{"compound": "magnesium metavanadate", "space_group": "#12", "system": "Ti_V center", "method": "the study of a defect (r2SCAN, along one configuration coordinate)", "FWHM of the defect emission band at 300 K [eV]": 0.61, "total Huang-Rhys (HR) factor of the defect centre": 14.7}
{"compound": "Li5TaO5", "space_group": "C2/m", "system": "W on Ta's site", "method": "the study of a defect (r2SCAN, along one configuration coordinate)", "FWHM of the defect emission band at 300 K [eV]": 0.76, "total Huang-Rhys (HR) factor of the defect centre": 11.4}